DFT results

transition-state theory on r²SCAN+rVV10 run on clean (0001) surface of ruthenium, reaction [C4H9S]* + Hf(NMe2)4 → NMe2* + [C4H9S]Hf(NMe2)3 (Hf(NMe2)4 = tetrakis(dimethylamido)hafnium) at a full inhibitor layer of butanethiol (bound by BuSH → C4H9S* + ½ H2; 5.7 per nm²), surface cell area 1.57 nm², p = 10 Pa (remark: not checked against measurements; a surface atom is drawn up, over an unknown barrier; an inhibitor lifts off the surface, over an unknown barrier; from a constrained structure, not a true saddle; with estimated vibrations) finished: log10 of the prefactor of the reaction from the adsorbed state in s⁻¹ at 250 °C = 8.6, log10(k/s⁻¹) from the adsorbed state at 250 °C = -41.1